Computed values

Q: What does scalar-relativistic CCSD(T) give for an isolated pair of neutral Si and Hf atoms (lowest electronic state found, spin-unrestricted) (remark: unlike r2SCAN's)?
A: The 2M_S at R = 1.3 Å is 0.00.

Q: What does r2SCAN+rVV10 give for TiO$_{2}$ with a rutile-type crystal structure ((001) epitaxial film at a biaxial misfit strain of -0.5%, P42/mnm phase) (remark: not checked against measurements)?
A: The average bond length at the Ti sites is 1.951 Å, the minimum Ti bond distance d$_{min}$ is 1.946 Å, the effective coordination number (ECoN) of Ti is 6, the largest Ti displacement magnitude u$_{max}$ from ideal positions is 0.00 Å and the largest O displacement magnitude u$_{max}$ from ideal positions is 0.01 Å.